surface obtained by adding 21.2 H atoms per nm² to bare W(110), recoil ejection of W from the surface, outward normal kick, W site with 10 W-W and 4 W-H bonds to the surface, 1.21 Å down from the uppermost atom, 0.85 nm² surface cell at 0 K
functional: RPBE on r²SCAN geometries
remark: the same calculation in r2SCAN missed its lab check on differences between elements' cohesive energies; the free atom's calculated spin isn't the real one's
energy required to fully detach neutral W without re-optimisation of any atomic positions: 11.11 eV

reconstructed bare m-HfO$_2$ (001), with O swapped for 2 Br at 2.8 nm⁻², recoil ejection of HfBr from the surface, collective outward surface-normal kick of HfBr, 3 Hf-O and 1 Hf-Br substrate bonds, Hf 2.47 Å below the highest atom, 1.06 nm² cell, 0 K
functional: RPBE on r²SCAN geometries
remark: not checked against measurements
energy to remove a neutral HfBr fragment to infinity without any relaxation: 15.75 eV

Si$_{0.5}$Ge$_{0.5}$(100)-(2×1) with one H per dimer atom plus 3.3 additional O per nm², recoil ejection of SiO2 from the surface, kick along the outward surface normal applied to SiO$_2$ as a unit, bridging ligands included, 1 Si-Ge, 1 Si-O and 2 O-Si surface bonds, Si 2.69 Å beneath the topmost atom, 1.22 nm² supercell, T = 0 K
functional: RPBE on r²SCAN geometries
remark: not checked against measurements
energy to remove a neutral SiO$_2$ fragment to infinity without any relaxation: 11.10 eV

clean GaSb(110), recoil ejection of Ga from the surface, T = 0 K, cell area A = 1.58 nm², outward recoil ⊥ surface, Ga bound to 3 substrate Sb atoms, height −0.77 Å relative to the topmost atom
functional: r²SCAN+rVV10 on r²SCAN geometries
remark: not checked against measurements
energy required to fully detach neutral Ga without re-optimisation of any atomic positions: 5.05 eV

Si(100)-(2×1), with one H on each dimer atom, then modified (H replaced by I: 6.8 per nm²), recoil ejection of I from the surface, kick along the outward normal to the I atom, which has 1 I-Si bond to the surface and is outermost, 1.18 nm² cell at 0 K
functional: r²SCAN+rVV10 on r²SCAN geometries
remark: the same calculation in r2SCAN missed its lab check on differences between elements' cohesive energies
energy required to fully detach neutral I without re-optimisation of any atomic positions: 2.97 eV

bare wurtzite ZnO(10$\bar{1}$0), recoil ejection of Zn from the surface, T = 0 K, cell area A = 1.34 nm², outward recoil ⊥ surface, Zn bound to 3 substrate O atoms, height −0.34 Å relative to the topmost atom
functional: RPBE on r²SCAN geometries
remark: not checked against measurements
energy required to fully detach neutral Zn without re-optimisation of any atomic positions: 4.79 eV

bixbyite In$_2$O$_3$(111) fluorinated with 3.4 bridging F per nm², recoil ejection of F from the surface, T = 0 K, cell area A = 1.78 nm², outward recoil ⊥ surface, F bound to 3 substrate In atoms, height −0.32 Å relative to the topmost atom
functional: RPBE on r²SCAN geometries
remark: not checked against measurements
energy required to fully detach neutral F without re-optimisation of any atomic positions: 5.11 eV

GaN(10-10), with one F on each top Ga and one H on each top N, recoil ejection of NH from the surface, kick along the outward normal to the group NH as a whole, which has 3 N-Ga bonds to the surface and whose N lies 1.60 Å below the highest atom, 0.99 nm² cell at 0 K
functional: PBEsol on r²SCAN geometries
remark: not checked against measurements
energy to remove a neutral NH fragment to infinity without any relaxation: 7.03 eV

one-layer MoS$_2$ bearing 2.9 added F atoms per nm², recoil ejection of F from the surface, primary knock-on atom F in the topmost position, 1 F–Mo bond to the slab, directed along the normal toward vacuum, 1.40 nm² cell, 0 K
functional: RPBE on r²SCAN geometries
remark: not checked against measurements
energy required to fully detach neutral F without re-optimisation of any atomic positions: 4.75 eV

initially bare Ge(100), with buckled dimers (p(2×2)), then modified (added O: 18.8 per nm²), recoil ejection of GeO from the surface, kick along the outward normal to the group GeO as a whole with ligands that it shared with its neighbours, which has 3 Ge-O and 1 O-Ge bonds to the surface and whose Ge lies 1.11 Å below the highest atom, 1.28 nm² cell at 0 K
functional: DFT-r2SCAN
remark: this method missed its lab check on differences between elements' cohesive energies
energy to remove a neutral GeO fragment to infinity without any relaxation: 11.24 eV

initially bare TiN(100), with N replaced by 2 O at 5.6 per nm², recoil ejection of TiO from the surface, kick along the outward normal to the group TiO as a whole with ligands that it shared with its neighbours, which has 1 Ti-N, 3 Ti-O and 1 O-Ti bonds to the surface and whose Ti is outermost, 0.71 nm² cell at 0 K
functional: r²SCAN+rVV10 on r²SCAN geometries
remark: not checked against measurements
energy to remove a neutral TiO fragment to infinity without any relaxation: 13.12 eV

initially clean α-Al$_2$O$_3$(0001) after substitution of O by 2 Cl (2.9 nm⁻²), recoil ejection of Cl from the surface, T = 0 K, cell area A = 1.37 nm², outward recoil ⊥ surface, Cl bound to 2 substrate Al atoms, height −0.24 Å relative to the topmost atom
functional: PBEsol on r²SCAN geometries
remark: not checked against measurements
energy required to fully detach neutral Cl without re-optimisation of any atomic positions: 5.80 eV

surface obtained by adding 27.3 H atoms per nm² to bare Cu(111), recoil ejection of Cu from the surface, outward normal kick, Cu site with 9 Cu-Cu and 4 Cu-H bonds to the surface, 0.98 Å down from the uppermost atom, 0.66 nm² surface cell at 0 K
functional: PBEsol on r²SCAN geometries
remark: the same calculation in r2SCAN missed its lab check on differences between elements' cohesive energies
energy required to fully detach neutral Cu without re-optimisation of any atomic positions: 5.09 eV

4H SiC (0001) slab with one H on every top Si atom, recoil ejection of C from the surface, C atom held by 4 C-Si bonds to the surface, 2.10 Å below the outermost atom, recoil direction 25° from the outward normal with random open azimuth, 0.98 nm² cell, 0 K
functional: DFT-r2SCAN
remark: not checked against measurements
energy required to fully detach neutral C without re-optimisation of any atomic positions: 13.23 eV